Calculated properties

cotunnite-type MnF2 (space group Pnma), (001) surface, 13.7 Å film by DFT (r2SCAN) (remark: not the ground state) -> largest spin moment on one atom 4.415 μB
Hf₂Ni₄ZnGa, (10-10)-oriented film, thickness ≈ 10 Å, Co substituted for the outermost Ni by DFT (r2SCAN) -> net moment 0.21 μB/atom